* C$_{2}$Hf$_{2}$Zr in R$\bar{3}$m: r²SCAN bulk modulus B 163 GPa
* pyrite platinum diphosphide: r²SCAN bulk modulus B 192 GPa
* As$_{2}$Ba$_{2}$Ca in Ibam: r2SCAN+rVV10 bulk modulus B 36 GPa
* Cs$_{2}$S$_{2}$Te in Cmc2$_{1}$: r2SCAN+rVV10 bulk modulus B 17 GPa